DFT results

MnAl2O4 spinel [Fd-3m] was studied in revPBE+D3 (remark: D3 may have made this false), where its spin magnetic moment of Mn equals 3.85 Bohr magnetons. In experiments on it, the ordered moment is 3.58 μB (spinel, for Mn, 4.2 K, tetrahedral site, inversion 0.042, not corrected for inversion, neutron diffraction).